Calculated properties

* α-Al2O3 [R-3c], Ga on Al's site next to a vacancy of O, charge +2, atom: Al with 5 O at 1.78 to 1.93 Å, 2.2 Å from the defect: HSE06 ΔSCF on r²SCAN geometries (remark: such values missed their lab check, which had only other elements) EB(Al 2p) − EB(Al 2p, perfect crystal) 1.07 eV